Computed values

The reaction CF3C2H4SH → C3H4F3S* + H* (by S-H scission, opening one of the surface's Si-O bonds) on amorphous SiO2 with a methylated surface, used as a model of SiOCH, having 2.8 Si-CH3 and 1.4 OH per square nanometer (10 Pa gas pressure, 1.45 nm² cell) was studied in transition-state theory on ωB97M-V//r2SCAN+rVV10 (remark: r2SCAN+rVV10 missed its lab check on sticking probabilities; one patch of a glass that a learned potential made; the product can fall back, so it assumes a further step that takes 1 s; the slab may have a lower form; with estimated vibrations), where its log10 of the site-normalized net reaction rate in s⁻¹ at 150 °C, with competing channels neglected equals -17.4, its log10 of the site-normalized net reaction rate in s⁻¹ at 250 °C, with competing channels neglected equals -16.8, its log10 of the site-normalized net reaction rate in s⁻¹ at 350 °C, with competing channels neglected equals -16.5 and its log10 of the site-normalized net reaction rate in s⁻¹ at 450 °C, with competing channels neglected equals -16.2.